Simulation summary

r²SCAN+D3(BJ) gives Bi₂As₃P₃S₁₂ (space group No. 6) a theoretical density of 4.169 g/cc, a nearest-neighbor distance averaged over all atoms of 2.318 Å, a lattice constant a of 11.30 Å, a length of lattice vector b of 3.599 Å, a unit-cell edge length c of 11.41 Å and an interaxial angle β in the conventional cell of 105.8 degrees.
r²SCAN gives SrAl₂Te₄ (space group No. 97) (-0.75% (001) biaxial strain) a computed bandgap of 1.92 eV.
MS-PBEl gives Fe₂Ni₃Ag (space group No. 123) (remark: doubtful: it includes the strain energy of another functional's geometry) a formation energy per atom of 0.06 eV per atom.
PBEsol gives InGa4AlP6 (space group P3m1) an atomic volume of 21.0 Å^3/atom.
r²SCAN+D3(BJ) predicts that Al2B (space group P-3m1) has a theoretical density of 2.580 g/cc, a nearest-neighbor distance averaged over all atoms of 2.169 Å, a lattice constant a of 3.352 Å, a unit-cell edge length c of 4.283 Å and an average B-site bond length (6 nearest neighbors) of 2.169 Å.
HSE06 predicts that gadolinium tantalate (GdTaO₄) (space group No. 13) (+1.5% shear deformation between [010] and [100]) (remark: without LO-TO splitting) has a maximum zone-center phonon frequency (no LO-TO splitting) of 820 cm-1.
LDA predicts that MgPt₄AgSb (space group No. 123) has a N(E) within ~0.2 eV of EF of 0.265 states/eV per atom.
r²SCAN predicts that rock-salt hafnium nitride has a N(E) within ~0.2 eV of EF of 0.296 states/eV per atom and a mean carrier speed at the Fermi energy of 11.15 10⁵ m/s.
optB88-vdW gives K₂AuBr₃Cl (space group No. 38) (remark: doubtful: it includes the strain energy of another functional's geometry) a ΔH_mix relative to K₂AuBr₄ (P4/mmm) and K₂AuCl₄ (P4/mmm) of -0.600 meV per atom.
MACE-MPA-0 (machine-learned potential) predicts that TiAgNiAl (space group F-43m) has a VRH shear modulus G of 24.68 GPa, a modulus of elasticity (Hill average) of 69.78 GPa, a C11 of 139.4 GPa, a C12 of 132.5 GPa, a C44 of 66.68 GPa and a Voigt-Reuss-Hill Poisson ratio ν_VRH of 0.414.
r²SCAN predicts that Ba3SrSn2S8 (space group C2) has a lattice constant a of 10.73 Å, a length of lattice vector b of 7.657 Å, a unit-cell edge length c of 10.16 Å, a theoretical density of 3.950 g/cc, a nearest-neighbor distance averaged over all atoms of 2.584 Å and an interaxial angle β in the conventional cell of 91.25 degrees.
PBEsol predicts that Sn₂GePb₅ (space group No. 35) (+1% (001) biaxial strain) has an atomic volume of 37.3 Å^3/atom.
r²SCAN-L gives Hf₄SbC₂As (space group No. 187) a N(E) within ~0.2 eV of EF of 0.511 states/eV per atom.
r²SCAN predicts that Ti2Ni3 (space group C2/m) has a theoretical density of 7.206 g/cc, a nearest-neighbor distance averaged over all atoms of 2.467 Å, a lattice constant a of 8.187 Å, a length of lattice vector b of 3.574 Å, a unit-cell edge length c of 5.848 Å and an interaxial angle β in the conventional cell of 132.9 degrees.
PBEsol predicts that RhAgTe₄ (space group No. 10) has a N(E) within ~0.4 eV of EF of 0.417 states/eV per atom.
r²SCAN predicts that GaAl₂BN₄ (space group No. 6) has a total (electronic + ionic) dielectric constant of 15.5.